Calculated properties

| Formula | Space group | Functional | net magnetization [Bohr magnetons per atom] |
|---|---|---|---|
| NiCuZn | I4mm | GGA-PBEsol | 0.0 |
| NiPtTa | I4mm, No. 107 | r²SCAN | 0.0 |
| SrAu2Zn2 | I4/mmm | r²SCAN | 0.0 |
| VAlB4 | Pmmm | r²SCAN | 0.0 |
| Ba2Sr2Sb2O | I4/mmm | r²SCAN | 0.0 |
| Tl4MgTe3 | I4/mcm | r2SCAN+rVV10 | 0.0 |
| Au<sub>2</sub>CsPS<sub>4</sub> | I222, No. 23 | r2SCAN+rVV10 | 0.0 |
| B<sub>2</sub>Li<sub>2</sub>Se<sub>3</sub>Te | C2, No. 5 | r²SCAN | 0.0 |
| KO<sub>3</sub>Pa | P4/mbm, No. 127 | r²SCAN | 0.0 |
| CoO<sub>4</sub>V | R-3, No. 148 | r2SCAN+U | 0.0 |
| As<sub>4</sub>CaY<sub>5</sub> | P-3m1, No. 164 | r²SCAN | 0.0 |
| AlNaTe<sub>2</sub> | R-3m, No. 166 | r2SCAN+rVV10 | 0.0 |
| CaKP | Pnma, No. 62 | r2SCAN+rVV10 | 0.0 |
| Ca2FeH6 | Fm-3m | r²SCAN | 0.0 |
| Ti2InN | P63/mmc | r²SCAN | 0.0 |
| Na3NbSeS3 | R3m | r2SCAN+D3 | 0.0 |